Compound, Symmetry, Method, N(E) within ~0.2 eV of E_F [states/eV per atom]
SrCaPI, P4/mmm, rSCAN, 0.073